First-principles data

compound	system	functional	remark	result
HF + Si(NH2)3(SiH3) → SiF(NH2)3 + SiH4 (in water)	solutes in molecular (undissociated) form, 1 M in pure water, implicit solvation only	r2SCAN-D4/SMD//B3LYP-D4	checked against only a few measurements; the continuum hydrates HF too weakly	free energy of reaction ΔGr (T = 25 °C) -168.6 kJ/mol
H2O + SiH2(OH)(SnH3) → SiH2(OH)2 + SnH4 (in water)	solutes in molecular (undissociated) form, 1 M in pure water, implicit solvation only	ωB97M-V/C-PCM//B3LYP-D4	checked against only a few measurements	free energy of reaction ΔGr (T = 25 °C) -100.8 kJ/mol
the aqueous reaction CH3C(O)OOH + Si(GeH3)3(OSiH3) → CH3COOH + Si(GeH3)2(OGeH3)(OSiH3)	undissociated molecules at 1 mol/L in pure water, no explicit solvent	LC-ωPBE-D3(BJ)/SMD//B3LYP-D4	checked against only a few measurements	free energy of reaction ΔGr (T = 25 °C) -444.5 kJ/mol
conversion of CH3COOH and Si(OH)3(OSiH3) to Si(OH)3(OC(O)(CH3)) and SiH3(OH) in aqueous medium	solutes in molecular (undissociated) form, 1 M in pure water, implicit solvation only	LC-ωPBE-D3(BJ)/SMD//B3LYP-D4	checked against only a few measurements	free energy of reaction ΔGr (T = 25 °C) 30.6 kJ/mol
reaction in water with HF and Zr(OH)3(NHZr(OH)3) as reactants and Zr(OH)3(NH2) and ZrF(OH)3 as products	solutes in molecular (undissociated) form, 1 M in pure water, implicit solvation only	LC-ωPBE-D3(BJ)/SMD//B3LYP-D4	checked against only a few measurements; the continuum hydrates HF too weakly	free energy of reaction ΔGr (T = 25 °C) -132.1 kJ/mol
conversion of H3PO4 and Ge(OH)2(SiH3)2 to P(O)(OH)2(OGe(OH)2(SiH3)) and SiH4 in aqueous medium	solutes in molecular (undissociated) form, 1 M in pure water, implicit solvation only	LC-ωPBE-D3(BJ)/SMD//B3LYP-D4	checked against only a few measurements	free energy of reaction ΔGr (T = 25 °C) -43.4 kJ/mol
aqueous reaction H2F2O2Si2 (SMILES F[Si]1(F)O[SiH2]O1) + H2O → SiF2(OH)(OSiH2OH)	solutes in molecular (undissociated) form, 1 M in pure water, implicit solvation only	PBE0-D3(BJ)/SMD//B3LYP-D4	checked against only a few measurements	free energy of reaction ΔGr (T = 25 °C) -106.0 kJ/mol
the aqueous reaction HF + Si(OH)(PH2)(SiH3)2 → SiF(OH)(PH2)(SiH3) + SiH4	undissociated molecules at 1 mol/L in pure water, no explicit solvent	r2SCAN-D4/SMD//B3LYP-D4	checked against only a few measurements; the continuum hydrates HF too weakly	free energy of reaction ΔGr (T = 25 °C) -135.9 kJ/mol
the aqueous reaction H2O + Si(OH)2(OSiH3)(CH2SiH3) → SiH3(OH) + Si(OH)3(CH2SiH3)	undissociated molecules at 1 mol/L in pure water, no explicit solvent	LC-ωPBE-D3(BJ)/SMD//B3LYP-D4	checked against only a few measurements	free energy of reaction ΔGr (T = 25 °C) 9.8 kJ/mol
HF + Si(GeH3)2(SiH3)(SiH2OH) → SiH2F(OH) + SiH(GeH3)2(SiH3) (in water)	solutes in molecular (undissociated) form, 1 M in pure water, implicit solvation only	r2SCAN-D4/SMD//B3LYP-D4	checked against only a few measurements; the continuum hydrates HF too weakly	free energy of reaction ΔGr (T = 25 °C) -131.2 kJ/mol
Si(NH2)3(NHCH3) + H2O → CH3(NH2) + Si(OH)(NH2)3 (in water)	solutes in molecular (undissociated) form, 1 M in pure water, implicit solvation only	PBE0-D3(BJ)/SMD//B3LYP-D4	checked against only a few measurements	free energy of reaction ΔGr (T = 25 °C) -54.3 kJ/mol
the aqueous reaction H2O2 + GeH2F(GeH3) → H2O + GeH2F(OGeH3)	undissociated molecules at 1 mol/L in pure water, no explicit solvent	ωB97M-V/SMD//B3LYP-D4	checked against only a few measurements	free energy of reaction ΔGr (T = 25 °C) -366.8 kJ/mol; electronic reaction energy -383.6 kJ/mol
aqueous reaction Si(OH)2(OSiH3)(CH=CH2) + HF → SiF(OH)2(CH=CH2) + SiH3(OH)	solutes in molecular (undissociated) form, 1 M in pure water, implicit solvation only	ωB97M-V/C-PCM//B3LYP-D4	checked against only a few measurements	free energy of reaction ΔGr (T = 25 °C) -28.8 kJ/mol
aqueous reaction HF + H6O10Si6 (SMILES O[Si]12O[SiH]3O[SiH]4O[SiH](O3)O[SiH](O[SiH](O4)O1)O2) → H7FO10Si6 (SMILES O[SiH]1O[SiH]2O[SiH](O1)O[SiH]1O[SiH](O2)O[Si](O)(F)O1)	solutes in molecular (undissociated) form, 1 M in pure water, implicit solvation only	PBE0-D3(BJ)/SMD//B3LYP-D4	checked against only a few measurements; the continuum hydrates HF too weakly	free energy of reaction ΔGr (T = 25 °C) -16.5 kJ/mol
HCl + GeCl(OH)2(OGeH3) → GeH3(OH) + GeCl2(OH)2 (in water)	solutes in molecular (undissociated) form, 1 M in pure water, implicit solvation only	LC-ωPBE-D3(BJ)/SMD//B3LYP-D4	checked against only a few measurements	free energy of reaction ΔGr (T = 25 °C) -22.9 kJ/mol
H2O + SiF(OH)(SiH3)2 → SiF(OH)2(SiH3) + SiH4 (in water)	solutes in molecular (undissociated) form, 1 M in pure water, implicit solvation only	ωB97M-V/SMD//B3LYP-D4	checked against only a few measurements	free energy of reaction ΔGr (T = 25 °C) -129.8 kJ/mol; electronic reaction energy -114.5 kJ/mol
reaction H2O2 + Sc(OH)2(OSc(OH)2(H2O))(H2O) → Sc(OH)2(OOH)(H2O) + Sc(OH)3(H2O) in water	solutes in molecular (undissociated) form, 1 M in pure water, implicit solvation only	LC-ωPBE-D3(BJ)/SMD//B3LYP-D4	checked against only a few measurements	free energy of reaction ΔGr (T = 25 °C) 30.0 kJ/mol
reaction Si(NH2)2(NHSiH3)2 + H3PO4 → NH3 + Si(NH2)(NHSiH3)2(OP(O)(OH)2) in water	solutes in molecular (undissociated) form, 1 M in pure water, implicit solvation only	ωB97M-V/C-PCM//B3LYP-D4	checked against only a few measurements	free energy of reaction ΔGr (T = 25 °C) -63.2 kJ/mol
aqueous reaction Si(OH)3(CH=CH2) + H2O → CH2(=CH2) + Si(OH)4	solutes in molecular (undissociated) form, 1 M in pure water, implicit solvation only	DLPNO-CCSD(T)/CBS//B3LYP-D4 plus ωB97M-V/SMD solvation	checked against only a few measurements	free energy of reaction ΔGr (T = 25 °C) -103.4 kJ/mol
aqueous reaction HF + H10OSi5 (SMILES O[SiH]1[SiH2][SiH2][SiH2][SiH2]1) → SiHF(OH)(SiH2SiH2SiH2SiH3)	solutes in molecular (undissociated) form, 1 M in pure water, implicit solvation only	r2SCAN-D4/SMD//B3LYP-D4	checked against only a few measurements; the continuum hydrates HF too weakly	free energy of reaction ΔGr (T = 25 °C) -118.2 kJ/mol
the aqueous reaction CH3C(O)OOH + SiH2(OH)(SiH2F) → CH3COOH + SiH2(OH)(OSiH2F)	undissociated molecules at 1 mol/L in pure water, no explicit solvent	LC-ωPBE-D3(BJ)/SMD//B3LYP-D4	checked against only a few measurements	free energy of reaction ΔGr (T = 25 °C) -562.4 kJ/mol
reaction in water with H2O and SiF3(OP(O)(OH)2) as reactants and H3PO4 and SiF3(OH) as products	solutes in molecular (undissociated) form, 1 M in pure water, implicit solvation only	ωB97M-V/SMD//B3LYP-D4	checked against only a few measurements	free energy of reaction ΔGr (T = 25 °C) -24.4 kJ/mol; electronic reaction energy -8.3 kJ/mol
HF + SiCl(SiH3)3 → HCl + SiF(SiH3)3 (in water)	solutes in molecular (undissociated) form, 1 M in pure water, implicit solvation only	r2SCAN-D4/SMD//B3LYP-D4	checked against only a few measurements; the continuum hydrates HF too weakly	free energy of reaction ΔGr (T = 25 °C) -11.5 kJ/mol
HF + GeH2(OH)(SiH3) → H2 + GeHF(OH)(SiH3) (in water)	solutes in molecular (undissociated) form, 1 M in pure water, implicit solvation only	ωB97M-V/SMD//B3LYP-D4	checked against only a few measurements; the continuum hydrates HF too weakly	free energy of reaction ΔGr (T = 25 °C) -51.6 kJ/mol; electronic reaction energy -46.9 kJ/mol
As(OH)2(OAs(OH)2) → P(O)(OH)2(OAs(OH)2) step in water (consuming H3PO4 and releasing As(OH)3)	solutes in molecular (undissociated) form, 1 M in pure water, implicit solvation only	ωB97M-V/SMD//B3LYP-D4	checked against only a few measurements	free energy of reaction ΔGr (T = 25 °C) -15.0 kJ/mol; electronic reaction energy -11.2 kJ/mol
reaction in water with NH2OH and Si(OH)3(N(SiH3)2) as reactants and Si(OH)3(ONH2) and SiH3(NHSiH3) as products	solutes in molecular (undissociated) form, 1 M in pure water, implicit solvation only	LC-ωPBE-D3(BJ)/SMD//B3LYP-D4	checked against only a few measurements	free energy of reaction ΔGr (T = 25 °C) -18.5 kJ/mol
H2O + Si(GeH3)2(OSiH3)2 → Si(OH)(GeH3)(OSiH3)2 + GeH4 (in water)	solutes in molecular (undissociated) form, 1 M in pure water, implicit solvation only	DLPNO-CCSD(T)/CBS//B3LYP-D4 plus ωB97M-V/SMD solvation	checked against only a few measurements	free energy of reaction ΔGr (T = 25 °C) -106.2 kJ/mol
aqueous reaction H3PO4 + [BF2(OH)(OSiH3)]⁻ → [P(O)(OH)2(OBF2(OH))]⁻ + SiH3(OH)	solutes in molecular (undissociated) form, 1 M in pure water, implicit solvation only	ωB97M-V/C-PCM//B3LYP-D4	checked against only a few measurements	free energy of reaction ΔGr (T = 25 °C) -26.8 kJ/mol
HF + SiH(GeH3)(SiH3)2 → SiF(GeH3)(SiH3)2 + H2 (in water)	solutes in molecular (undissociated) form, 1 M in pure water, implicit solvation only	ωB97M-V/C-PCM//B3LYP-D4	checked against only a few measurements	free energy of reaction ΔGr (T = 25 °C) -71.0 kJ/mol
the aqueous reaction H2O + Hf(OH)3(OAl(OH)2(H2O)) → Al(OH)3(H2O) + Hf(OH)4	undissociated molecules at 1 mol/L in pure water, no explicit solvent	r2SCAN-D4/SMD//B3LYP-D4	checked against only a few measurements	free energy of reaction ΔGr (T = 25 °C) 16.1 kJ/mol
H2O2 + GeH(OH)2(GeH3) → H2O + GeH(OH)2(OGeH3) (in water)	solutes in molecular (undissociated) form, 1 M in pure water, implicit solvation only	LC-ωPBE-D3(BJ)/SMD//B3LYP-D4	checked against only a few measurements	free energy of reaction ΔGr (T = 25 °C) -372.7 kJ/mol
HCl + Ge(OH)2(GeH3)2 → GeH4 + GeCl(OH)2(GeH3) (in water)	solutes in molecular (undissociated) form, 1 M in pure water, implicit solvation only	DLPNO-CCSD(T)/CBS//B3LYP-D4 plus ωB97M-V/SMD solvation	checked against only a few measurements	free energy of reaction ΔGr (T = 25 °C) -57.6 kJ/mol